[HSE] Rb2SmErS4 (P2/m) (remark: 4f levels left out): calculated least direct gap = 3.15 eV
[HSE] Ba3CeU2O9 (P3m1): calculated least direct gap = 2.01 eV
[HSE] Li2CdNpF8 (I-4): calculated least direct gap = 3.97 eV
[r²SCAN+U] KSrPuBr6 (P-31c): calculated least direct gap = 2.01 eV, calculated band gap with spin-orbit coupling = 1.86 eV
[HSE] CsLi2P (Pmmn): calculated least direct gap = 1.65 eV, calculated band gap with spin-orbit coupling = 1.65 eV
[HSE] Cs2KTmF6 (Fm-3m) (remark: 4f levels left out): calculated least direct gap = 8.84 eV
[HSE] PtIrO4 (Cmmm): calculated least direct gap = 0.08 eV
[HSE] TlGaSiF6 (P3m1): calculated least direct gap = 5.78 eV, calculated band gap with spin-orbit coupling = 5.38 eV, calculated least direct gap with spin-orbit coupling = 5.42 eV
[HSE] C16H15N2O3P (P-1): calculated least direct gap = 3.71 eV, calculated band gap with spin-orbit coupling = 3.67 eV
[HSE] Li4Mn(BO3)2 (Pnnm): calculated least direct gap = 4.92 eV
[HSE] CoAl2S4 (Fd-3m): calculated least direct gap = 2.65 eV
[HSE] Na3Ca2BiO6 (Fddd): calculated least direct gap = 3.36 eV, calculated band gap with spin-orbit coupling = 3.37 eV, calculated least direct gap with spin-orbit coupling = 3.37 eV
[HSE] In(IO3)2(OH)·H2O (P-1): calculated least direct gap = 5.16 eV, calculated band gap with spin-orbit coupling = 4.94 eV, calculated least direct gap with spin-orbit coupling = 5.11 eV
[HSE] Na2Lu(CO3)2F (C2/c): calculated least direct gap = 6.86 eV, calculated band gap with spin-orbit coupling = 6.81 eV
[HSE] CeAl2PuO6 (C2): calculated least direct gap = 2.65 eV
[HSE] TeSe2 (P21/c): calculated least direct gap = 1.46 eV, calculated band gap with spin-orbit coupling = 1.31 eV, calculated least direct gap with spin-orbit coupling = 1.42 eV
[r²SCAN+U+rVV10] Tl4CoBr6 (Cc): calculated least direct gap = 2.49 eV, calculated band gap with spin-orbit coupling = 2.40 eV
[HSE] RbCeMnSe3 (Cmcm): calculated least direct gap = 2.98 eV
[r²SCAN+rVV10] CsHS6 (P-1): calculated least direct gap = 1.79 eV
[r²SCAN] YAg2BiSe4 (P2/m): calculated least direct gap = 1.16 eV, calculated band gap with spin-orbit coupling = 0.45 eV
[HSE] Ag2Ni2TeO6 (C2/m): calculated least direct gap = 2.27 eV, calculated band gap with spin-orbit coupling = 1.94 eV
[HSE] C18H30CoN8O10 (P-1): calculated least direct gap = 3.60 eV
[HSE] Ca(OH)F (Pmn21): calculated least direct gap = 6.94 eV, calculated band gap with spin-orbit coupling = 6.94 eV
[HSE] C15H14BrN (Cc): calculated least direct gap = 3.44 eV, calculated band gap with spin-orbit coupling = 3.40 eV
[HSE] InIrSe3 (C2/m): calculated least direct gap = 1.57 eV, calculated band gap with spin-orbit coupling = 1.05 eV, calculated least direct gap with spin-orbit coupling = 1.48 eV
[HSE] K2TbDyTe4 (P2/m) (remark: 4f levels left out): calculated least direct gap = 1.90 eV, calculated band gap with spin-orbit coupling = 1.60 eV, calculated least direct gap with spin-orbit coupling = 1.60 eV
[HSE] CsAg2YCl6 (R3): calculated least direct gap = 3.95 eV, calculated band gap with spin-orbit coupling = 3.83 eV
[HSE] Cs2SnAs2 (Ibam): calculated least direct gap = 2.00 eV, calculated band gap with spin-orbit coupling = 1.68 eV, calculated least direct gap with spin-orbit coupling = 1.99 eV
[r²SCAN] Sb3O7F (Cmmm): calculated least direct gap = 0.86 eV, calculated band gap with spin-orbit coupling = 0.09 eV
[HSE] Li2Pb3USe6 (C2/m): calculated least direct gap = 1.93 eV
[HSE] PdCr(NH3)4O4 (I41/amd): calculated least direct gap = 4.08 eV, calculated band gap with spin-orbit coupling = 3.98 eV
[GW (G0W0 from r²SCAN)] CdZn4Te4Se (Imm2): calculated least direct gap = 2.25 eV, quasiparticle weight at valence top = 0.78, quasiparticle weight at conduction bottom = 0.80, calculated band gap with spin-orbit coupling = 2.02 eV, calculated least direct gap with spin-orbit coupling = 2.02 eV